First-principles data

Calculations on a free-standing 0.71 nm thick (111) film of Al3Sc (Pm-3m) (3 atomic layers, with 3.5 F atoms/nm² adsorbed in an ordered layer on the top face, 300 K, current along [10-1]) with PBEsol on rescaled r²SCAN geometries (remark: not checked against measurements; very sensitive to the Fermi level; for the clean film: very sensitive to the Fermi level) yield a ballistic conductance ratio G/G_clean (same crystallographic direction) of 0.953.